First-principles data

When Al$_{2}$InGaO$_{6}$ [P$\bar{3}$m1, no. 164] (ε = +2.25% along [0001], all other strain components zero) is calculated with PBE, the theoretical energy gap is 2.76 eV.
We ran HSE06@PBE on SnPtS$_{4}$ [P2/m, no. 10] (biaxially strained by +2% in the (001) plane, cell otherwise fixed) (remark: doubtful: the step to a band edge, which was taken from another method's bands, may not hold here) and found that its theoretical energy gap is 1.42 eV.
We ran PBE+D3(BJ) on MgCd$_{2}$HgS$_{4}$ [P1, no. 1] (ordering with P1 symmetry, 56% of pairs unlike) and found that its theoretical energy gap is 1.20 eV.
When PdPtSn8 [C222] (+3% uniaxial strain along [100], other dimensions held) is calculated with PBEsol, the theoretical energy gap is 0.00 eV.